Calculations on K2HfHF5 in Amm2 with r²SCAN (remark: doubtful: the cell and its end members may not have kept one structure) yield an excess enthalpy over a mechanical mixture of P-62m K2HfH6 and P-62m K2HfF6 of 8.341 meV per atom.

Calculations on K2HfH4F2 in Amm2 with rSCAN (remark: doubtful: it includes the strain energy of another functional's geometry) yield an excess enthalpy over a mechanical mixture of P-62m K2HfH6 and P-62m K2HfF6 of -5.383 meV per atom.